Calculations on rosiaite (lead metaantimonate) with DFT-PBE yield a hole mass (harmonic mean over directions) of 0.679 m_e.